First-principles data

formula	system	theory	remark	core-level C 1s binding-energy shift (relative to C bonded to N and 3 C in gaseous SiH2(NHtBu)2, after adding the adsorbate-free surface's work function) [eV]	final-state (screening) part of the C 1s shift (relative to C bonded to N and 3 C in gaseous SiH2(NHtBu)2, after adding the adsorbate-free surface's work function) [eV]
Ru(0001)-(1×1)-H with H in all fcc hollows	C atom (bonded to N and 3 C; one of 2 alike) of intact adsorbed SiH2(NHtBu)2, θ = 0.63 nm⁻²	r2SCAN ΔSCF on r2SCAN+rVV10 geometries	not checked against measurements; at best metastable, as a reacted form is lower; a charge-transfer final state, so the main line may lie higher	-0.41	-1.42